First-principles data

| Compound | Space group | Case | Theory | Result |
|---|---|---|---|---|
| HfTiPt2Se8 | - | Al on the Pt site (site 1 of 2) in a sheet, 1 in 4 | r²SCAN | work function 5.87 eV |
| HfZr3Se12 | Cm | - | r2SCAN+D3(BJ) | formation energy -1.23 eV/atom |